Simulation summary

With r²SCAN+rVV10, we obtain for KAg₃Sn₄Ge₃Si₃As₁₂ (space group R3) a mass density of 5.41 g/cm^3, an energy above the convex hull of competing phases of 30 meV atom⁻¹ and an E_coh per atom of 3.48 eV/atom.
Calculations on YGa₂Al₂ (space group I4/mmm) with DFT (r2SCAN) yield a mass density of 4.98 g/cm^3, an energy above the convex hull of competing phases of 27 meV atom⁻¹, an E_coh per atom of 3.83 eV/atom and an electronic DOS g(EF) of 0.41 per eV per atom.
Calculations on Hf₂AsSe₂ (space group R3̄m) with r²SCAN+D4 yield a mass density of 8.48 g/cm^3, an energy above the convex hull of competing phases of 26 meV atom⁻¹ and an electronic DOS g(EF) of 0.28 per eV per atom.
With DFT (r2SCAN), we obtain for ScAlTeO₆ (space group P4₂nm) a mass density of 5.10 g/cm^3, an energy above the convex hull of competing phases of 48 meV atom⁻¹ and an E_coh per atom of 5.48 eV/atom.
With DFT (r2SCAN), we obtain for distrontium silicate (space group Pna2₁) a mass density of 4.53 g/cm^3, an energy above the convex hull of competing phases of -58 meV atom⁻¹ and an E_coh per atom of 6.08 eV/atom. In the lab, Sr2SiO4 (phase not stated) shows a density of 4.5 g/cm³.
Calculations on Mn₅Ti₄O₁₈ (space group P1̄) with DFT (r2SCAN) yield a mass density of 4.52 g/cm^3, an energy above the convex hull of competing phases of 38 meV atom⁻¹ and an E_coh per atom of 5.74 eV/atom.
With DFT (r2SCAN), we obtain for Th3P4-type Th₃As₄ a mass density of 9.37 g/cm^3, an energy above the convex hull of competing phases of -115 meV atom⁻¹ and an E_coh per atom of 5.73 eV/atom.
Calculations on Nb₂BSe (space group P6₃/mmc) with DFT (r2SCAN) yield a mass density of 7.52 g/cm^3, an energy above the convex hull of competing phases of 30 meV atom⁻¹, an E_coh per atom of 6.25 eV/atom and an electronic DOS g(EF) of 0.33 per eV per atom.
With DFT (r2SCAN), we obtain for HfPdAu (space group I4mm) a mass density of 15.21 g/cm^3, an energy above the convex hull of competing phases of -33 meV atom⁻¹, an E_coh per atom of 5.44 eV/atom and an electronic DOS g(EF) of 0.33 per eV per atom.
With DFT (r2SCAN), we obtain for YInO₂ (space group P3m1) (without spin polarization) a mass density of 5.61 g/cm^3, an E_coh per atom of 5.59 eV/atom and an electronic DOS g(EF) of 0.105 per eV per atom.
With r²SCAN+rVV10, we obtain for SrZnSiS4 (space group P31) a mass density of 3.23 g/cm^3, an energy above the convex hull of competing phases of 22 meV atom⁻¹ and an E_coh per atom of 4.31 eV/atom.
With r²SCAN+rVV10, we obtain for Tl₄CaTe₇ (space group P4/mbm) (without spin polarization) a mass density of 7.62 g/cm^3 and an E_coh per atom of 2.86 eV/atom.
With DFT (r2SCAN), we obtain for GaGe₈As (space group Imm2) a mass density of 5.26 g/cm^3, an energy above the convex hull of competing phases of 33 meV atom⁻¹ and an E_coh per atom of 3.73 eV/atom.
With DFT (r2SCAN), we obtain for wurtzite zinc(II) oxide a mass density of 5.70 g/cm^3, an energy above the convex hull of competing phases of -968 meV atom⁻¹ and an E_coh per atom of 3.77 eV/atom. In the lab, it shows a density of 5.6 g/cm³ (pigment) and a cohesive energy of 174 kcal/mol.
With hybrid DFT (HSE06), we obtain for LaNdO2Te (space group I4mm) a mass density of 6.76 g/cm^3 and an energy above the convex hull of competing phases of 1 meV atom⁻¹.
With r²SCAN+rVV10, we obtain for Pt₂GeTe (space group Pmc2₁) a mass density of 12.37 g/cm^3, an energy above the convex hull of competing phases of 180 meV atom⁻¹, an E_coh per atom of 4.93 eV/atom and an electronic DOS g(EF) of 0.38 per eV per atom.
Calculations on arsenic(II) sulfide (space group I4̄2m) with r²SCAN+rVV10 yield a mass density of 3.39 g/cm^3, an energy above the convex hull of competing phases of 29 meV atom⁻¹ and an E_coh per atom of 3.20 eV/atom. In the lab, As4S4 (pararealgar, P21/c) shows a density of 3.5 g/cm³ (from X-ray cell).
Calculations on TlLa₂TaMo₂O₁₂ (space group P1̄) with DFT (r2SCAN) yield a mass density of 6.45 g/cm^3, an energy above the convex hull of competing phases of 7 meV atom⁻¹ and an E_coh per atom of 6.31 eV/atom.
With DFT (r2SCAN), we obtain for ordered Sr₀.₅Ca₀.₅Ta₁.₅Nb₀.₅Si₄O₁₄ (space group P1) a mass density of 4.01 g/cm^3, an energy above the convex hull of competing phases of 38 meV atom⁻¹ and an E_coh per atom of 6.68 eV/atom.
With DFT (r2SCAN), we obtain for Li9O4 (space group P-31m) a mass density of 1.89 g/cm^3, an energy above the convex hull of competing phases of 49 meV atom⁻¹ and an E_coh per atom of 3.75 eV/atom.
Calculations on BaCu₂Se₂ (space group I4/mmm) with DFT (r2SCAN) yield a mass density of 6.53 g/cm^3, an energy above the convex hull of competing phases of 28 meV atom⁻¹ and an E_coh per atom of 4.00 eV/atom.
Calculations on Ta₂MoZnGa (space group Cmmm) with r²SCAN+rVV10 yield a mass density of 12.54 g/cm^3, an energy above the convex hull of competing phases of 132 meV atom⁻¹, an E_coh per atom of 5.57 eV/atom and an electronic DOS g(EF) of 0.33 per eV per atom.
With optB86b-vdW, we obtain for PbSnC₄N₂H₁₆I₄Br₂ (space group P1) a mass density of 3.58 g/cm^3 and an energy above the convex hull of competing phases of 51 meV atom⁻¹.
With DFT (r2SCAN), we obtain for Ir₅Si₃ (space group P4/nmm) a mass density of 15.19 g/cm^3, an E_coh per atom of 6.81 eV/atom and an electronic DOS g(EF) of 0.439 per eV per atom.
Calculations on Be₄AlAsSe₄ (space group R3m) with DFT (r2SCAN) yield a mass density of 4.08 g/cm^3 and an E_coh per atom of 4.00 eV/atom.
Calculations on Mg₁₂Se₂S₂₁ (space group P3) with DFT (PBEsol) yield a mass density of 2.80 g/cm^3 and an energy above the convex hull of competing phases of 49 meV atom⁻¹.
Calculations on Pb2LaCu3O7 (space group Pmmm) with DFT (r2SCAN) yield a mass density of 8.28 g/cm^3, an energy above the convex hull of competing phases of 142 meV atom⁻¹, an E_coh per atom of 4.52 eV/atom and an electronic DOS g(EF) of 0.25 per eV per atom.
Calculations on TiPdSb (space group F4̄3m) with DFT (r2SCAN) yield a mass density of 7.60 g/cm^3, an energy above the convex hull of competing phases of 82 meV atom⁻¹, an E_coh per atom of 4.34 eV/atom and an electronic DOS g(EF) of 0.74 per eV per atom.
Calculations on K₂ZnV₂O₇ (space group P4̄2₁m) with r²SCAN+rVV10 yield a mass density of 3.06 g/cm^3, an energy above the convex hull of competing phases of -13 meV atom⁻¹ and an E_coh per atom of 5.22 eV/atom.
Calculations on ScVB3 (space group Cmcm) with DFT (r2SCAN) yield a mass density of 4.46 g/cm^3, an E_coh per atom of 6.26 eV/atom and an electronic DOS g(EF) of 0.38 per eV per atom.
Calculations on YMn2H6 (space group F-43m) with DFT (r2SCAN) yield a mass density of 4.63 g/cm^3 and an E_coh per atom of 3.11 eV/atom.
Calculations on RuPtSb₆ (space group C2/m) with r²SCAN+rVV10 yield a mass density of 8.41 g/cm^3, an energy above the convex hull of competing phases of -33 meV atom⁻¹ and an E_coh per atom of 4.04 eV/atom.